Calculated properties

Formula & Case & Theory & Diagonal component of the isotropic elastic dipole tensor, P$_{11}$ = P$_{22}$ = P$_{33}$ (charge state +1, E$_F$ at VBM, positive for lattice expansion) [eV] \\
\hline
GaAs & gallium-site technetium, most stable geometry for each charge state & hybrid DFT (HSE06) & 0.1 \\